DFT results

At the MACE-MPA-0 (machine-learned potential) level, Co3Pd2Ni3 [P3m1] (remark: without LO-TO splitting) shows a highest optical phonon frequency at Γ of 268 1/cm. At the HSE06 level, SnPtSSe₃ [Pm] shows a computed direct band gap of 1.405 eV. At the PBEsol level, Li₂MoO₄ [Fd3̄m] shows an enthalpy of formation of -2.20 eV per atom. When Li2MoO4 (hexagonal, R-3) is measured, the formation enthalpy is -1521 kJ/mol. At the r²SCAN level, Ca₃MgMo₄O₁₆ [C2] shows a d_min(Mo–first shell) of 1.761 Å.